First-principles data

r²SCAN predicts that LiCaAlN2 (space group P21/c) has a shear modulus of 97 GPa and a tensile modulus of 228 GPa.
r²SCAN predicts that orthorhombic CsPO2F2 (cesium difluorophosphate) (space group Pnma) has a shear modulus of 7 GPa and a tensile modulus of 18 GPa.
r²SCAN gives AgBr2Cl (space group Cm) a shear modulus of 6 GPa and a tensile modulus of 15 GPa.
r²SCAN predicts that tetragonal Sc5ZrCu4 (space group P4mm) has a shear modulus of 42 GPa and a tensile modulus of 108 GPa.
r²SCAN gives orthorhombic MgAlON (space group Pca2_1) a shear modulus of 84 GPa and a tensile modulus of 214 GPa.
r2SCAN+rVV10 predicts that orthorhombic LiAlSeS (space group Pmm2) has a shear modulus of 22 GPa and a tensile modulus of 58 GPa.
r2SCAN+rVV10 predicts that triclinic InSb2Se3 (space group P-1) has a shear modulus of 16 GPa and a tensile modulus of 41 GPa.
r2SCAN+rVV10 gives NiSe (space group R3m) a shear modulus of 55 GPa and a tensile modulus of 132 GPa.
r²SCAN gives tetragonal Sr2Co4GaSi3 (space group P4mm) a shear modulus of 61 GPa and a tensile modulus of 145 GPa.
r²SCAN predicts that BaThN2 (space group R-3m) has a shear modulus of 58 GPa and a tensile modulus of 148 GPa.
r²SCAN predicts that orthorhombic MoCoB (space group Pnma) has a shear modulus of 195 GPa and a tensile modulus of 489 GPa.
r2SCAN+U gives orthorhombic BaV10O15 (space group Cmce) a shear modulus of 91.2 GPa and a tensile modulus of 233 GPa.
r²SCAN predicts that tetragonal Mg4Cu (space group P4/nbm) has a shear modulus of 14 GPa and a tensile modulus of 37 GPa.
r²SCAN gives cubic Ti8CN7 (space group Fm-3m) a shear modulus of 205 GPa and a tensile modulus of 498 GPa.
r²SCAN predicts that Sr4Zn3Ga (space group Pm) has a shear modulus of 13 GPa and a tensile modulus of 35 GPa.
r²SCAN predicts that tetragonal BaAl3Si (space group I4mm) has a shear modulus of 38 GPa and a tensile modulus of 95 GPa.